| Compound | System | Method | Remark | s-projected atomic spin population (PAW sphere) [electrons] | p component of the local spin magnetization in the PAW sphere [electrons] | Local d spin magnetization in the PAW sphere [electrons] |
|---|---|---|---|---|---|---|
| low-density amorphous structure of InGaZnO4 at 5.24 grams per cubic centimetre | In atom (neighbours O at 2.10, 2.11, 2.16 and 2.17 Å; nearest metal In at 3.15 Å; 1.96 Å from the defect) with the most spin in its sphere at an O vacancy (charge +1; the missing O was bonded to 2 In and 1 Ga; nearest metals In at 1.9 Å, In at 2.0 Å, Ga at 2.1 Å, Ga at 2.9 Å and In at 3.5 Å) | LAK on r²SCAN geometries | a learned potential made the glass; this form is never the stable one in HSE06 | 0.084 | 0.055 | 0.011 |
| amorphous In-Ga-Zn oxide (In:Ga:Zn = 1:1:2) | In atom (neighbours O at 2.06, 2.08, 2.14 and 2.26 Å; nearest metal Zn at 2.99 Å; 3.03 Å from the defect) with the most spin in its sphere at an O vacancy holding one H (charge 0; as H on metal; the missing O was bonded to 1 In and 2 Zn; nearest metals Zn at 1.8 Å, Zn at 2.2 Å, Zn at 2.8 Å, In at 3.0 Å and Zn at 3.3 Å) | LAK on r²SCAN geometries | a learned potential made the glass; it may ionize in a larger cell; this form is never the stable one in HSE06 | 0.085 | 0.067 | 0.014 |